DFT results

| Formula | System | Theory | Remark | Result |
|---|---|---|---|---|
| elementary step CH3C(CH)OH* + * → CH3C(CH)O* + H* on Ir(111) | - | RPBE//rev-vdW-DF2 | not checked against measurements | ΔE of reaction with adsorbates at infinite separation -0.68 eV |
| the reaction Mo(CH3C(CH2)(CH3)N)* → Mo* + CH3C(CH2)(CH3)N* on Si-terminated tetragonal MoSi2(112) | - | RPBE//rev-vdW-DF2 | this method puts whole depositions too far uphill; the surface itself rearranges | ΔE of reaction with adsorbates at infinite separation 0.33 eV |
| the reaction cyclo[CH(SiH3)CHCHCHCH]* → (Cp)* + SiH3* on Si-terminated IrSi(011) (axes b < a < c) | - | r²SCAN+rVV10//rev-vdW-DF2 | not checked against measurements | ΔE of reaction with adsorbates at infinite separation -1.00 eV |
| a-SiO2 with an OH site density of 4.1 sites/nm² | reaction [C4H7O2]* + HfCp(NMe2)3 → NMe2* + [C4H7O2]Hf(C5H5)(NMe2)2 (HfCp(NMe2)3 = (cyclopentadienyl)tris(dimethylamido)hafnium) at a full inhibitor layer of butanoic acid (bound by nPrCOOH + OH* → C4H7O2* + H2O; 3.4 per nm²), lateral cell area: 1.45 nm² | optB88-vdW//r²SCAN+rVV10 | not checked against measurements; one patch of a glass that a learned potential made; the slab has a lower form | energy change of reaction from isolated reactants to adsorbed products -1.59 eV; ΔE, separated reactants → separated products -0.31 eV |
| SiFI2* -> SiI2* + F* on PtSi(011) with Si termination, in the b < a < c setting | - | rev-vdW-DF2 | not checked against measurements | ΔE of reaction with adsorbates at infinite separation -0.44 eV |
| bond cleavage in Mo(NH2)F6* yielding Mo(NH)F6* and H* on the Mo/N-terminated (001) facet of β-phase Mo2N | - | RPBE//rev-vdW-DF2 | this method puts whole depositions too far uphill | ΔE of reaction with adsorbates at infinite separation 0.43 eV |
| Si(100)-2×1:H, with a single H on every dimer atom | reaction Si-H* + SiCl4 → Si-SiCl3* + HCl, lateral cell area: 1.18 nm² | HSE06-D3(BJ)//r²SCAN+rVV10 | not checked against measurements; other bonds change too | energy change of reaction from isolated reactants to adsorbed products -0.04 eV; ΔE, separated reactants → separated products 0.18 eV; desorption energy E_des of the gas-phase product 0.21 eV |
| amorphous Si3N4, surface groups: 4.3 NH2/nm² + 4.3 NH/nm² | reaction [C2H2N3]* + Ru(tmm)(CO)3 → [C2H2N3]Ru(tmm)(CO)2* + CO (Ru(tmm)(CO)3 = tricarbonyl(trimethylenemethane)ruthenium) at a full inhibitor layer of 1,2,4-triazole (bound by triazole + NH2* → C2H2N3* + NH3; 3.4 per nm²), less one molecule per cell,, lateral cell area: 1.16 nm² | ωB97M-V//r²SCAN+rVV10 | not checked against measurements; its edge-sharing tetrahedra may be unusually reactive; one patch of a glass that a learned potential made; the slab has a lower form | energy change of reaction from isolated reactants to adsorbed products -0.11 eV |
| bare W(110) | reaction MoO2Cl2 → MoOCl2* + O* (dissociative adsorption), 1.13 nm² cell | r²SCAN+rVV10 | not checked against measurements | E_rxn (product vs. separated reactants) -5.43 eV |
| elementary step CH2CNHC* + * → CH2CNC* + H* on Rh(111) | - | rev-vdW-DF2 | not checked against measurements | ΔE of reaction with adsorbates at infinite separation -0.02 eV |
| a-TiO2 with an OH site density of 4.1 sites/nm² | reaction O-H* + HfCl4 → O-HfCl3* + HCl at a full inhibitor layer of 3-hexyne (bound by hexyne + H* → C6H11*; 2.7 per nm²), lateral cell area: 1.46 nm² | rev-vdW-DF2//r²SCAN+rVV10 | not checked against measurements; one patch of a glass that a learned potential made; the separated products may be too high | ΔE, separated reactants → separated products -0.30 eV |
| Na2Si2O5 in the amorphous state | reaction Si-O + H2O → Si-OH + H-O of one molecule with one Si-O bond, Si–O scission at a site chosen as representative, 1.56 Å bond, target Si bound to 4 O, leaving-group O shared by 1 Si and 3 Na at 112°, 113° and 144° to the cleaved bond | rev-vdW-DF2 on r²SCAN+rVV10 geometries | the same calculation in r2SCAN+rVV10 missed its lab check on reaction energies; a learned potential made the glass; other bonds change too; the search is unsure in glasses with a metal; the attacked bond doesn't fully break; includes a lasting rearrangement of the glass | energy of reaction from the separated gas molecule and glass, negative when energetically favored 0.23 eV |
| elementary step CHNH* → CNH* + H* at the Hf/N-terminated (100) surface of HfN | - | r²SCAN+rVV10//rev-vdW-DF2 | not checked against measurements; the program warned about an electronic state | ΔE of reaction with adsorbates at infinite separation 0.33 eV |
| dissociation of adsorbed SiCl3OCH3 into adsorbed CH3O and SiCl3 on the Si-terminated TaSi2(10-12) surface | - | RPBE//rev-vdW-DF2 | not checked against measurements | ΔE of reaction with adsorbates at infinite separation -0.32 eV |
| elementary step *Al(CH3CH(CH2)CH3)Br2 → *Al(CH3CH(CH2)CH3)Br + *Br on Al3Sc(111) (Al/Sc-terminated) | - | RPBE//rev-vdW-DF2 | this method puts whole depositions too far uphill | ΔE of reaction with adsorbates at infinite separation -0.22 eV |
| H atom transfer from adsorbed CHNH to the Si-terminated CoSi2(111) surface, leaving CNH* | - | RPBE//rev-vdW-DF2 | not checked against measurements | ΔE of reaction with adsorbates at infinite separation 0.32 eV |
| NiAl(110) with 1.1 Cl per nm² on its terrace | etch step *NiCl + *Cl → NiCl2(g) (the Ni is an adatom, and takes Cl from the terrace), 0.92 nm² cell | RPBE//r²SCAN+rVV10 | not checked against measurements | ΔE_reaction (product adsorbed, most stable form found) -0.33 eV |
| the reaction CH3C(CH2)(CH3)N* → CH3C(CH2)CH3* + N* on Si-terminated tetragonal WSi2(112) | - | optB88-vdW//rev-vdW-DF2 | not checked against measurements | ΔE of reaction with adsorbates at infinite separation 0.07 eV |
| bare C54-TiSi2(001) | reaction [C2H6N]* + HfCl4 → Cl* + [C2H6N]HfCl3 at a full inhibitor layer of (dimethylamino)trimethylsilane (bound by SiMe3(NMe2) → SiC3H9* + C2H6N*; 1.3 per nm²), 1.57 nm² cell | r²SCAN+rVV10 | not checked against measurements; the slab has a lower form | ΔE, separated reactants → separated products -0.50 eV |
| reaction Ta(N(CH3)2)3(NH)* → Ta(N(CH3)2)3N* + H* on N-terminated ε-TaN(10-11) | - | r²SCAN+rVV10//rev-vdW-DF2 | this method puts whole depositions too far uphill | ΔE of reaction with adsorbates at infinite separation -0.68 eV |
| hydroxylated tetragonal SrTiO3(001), SrO-ended, with 3.3 OH that bridge two Sr and 3.3 lattice OH per nm² | etch step *Sr + *OH + HI(g) → *Sr-I + H2O(g) (HI turning OH into H2O, with its I going to Sr), 1.21 nm² cell | r²SCAN+rVV10 | not checked against measurements; the surface is metastable, as it has a lower form | E_rxn, isolated reactants to isolated products -1.32 eV |
| elementary step AlH3F* → AlH2F* + H* at the Al/Ir-terminated (110) surface of IrAl | - | RPBE//rev-vdW-DF2 | this method puts whole depositions too far uphill; a bond is so stretched that an adsorbate may be little more than its pieces | ΔE of reaction with adsorbates at infinite separation -0.55 eV |
| Ta(110) with 3.3×10¹⁴ Cl/cm² on its terrace | etch step *TaCl3 + *Cl → TaCl4(g) (the Ta is an adatom, and takes Cl from the terrace), lateral cell area of 1.23 nm² | r²SCAN+rVV10 | not checked against measurements; the open-shell product is less sure | ΔE_rxn including desorption of the products 5.44 eV; product desorption energy, starting from its lowest-energy adsorption mode found 4.99 eV |
| clean cobalt (0001) surface | reaction WCl5 → WCl4* + Cl*, lateral cell area: 0.84 nm² | optB88-vdW//r²SCAN+rVV10 | not checked against measurements; its electronic state is in doubt | E(adsorbed products) − E(separated reactants), with the surface annealed -4.18 eV |